r²SCAN+rVV10 gives MoGe₃P₅ in P23, cubic a V/N of 16.7 Å³/atom.

r²SCAN predicts that GeNbO₄ in P1, triclinic (non-spin-polarized) has a V/N of 13.1 Å³/atom.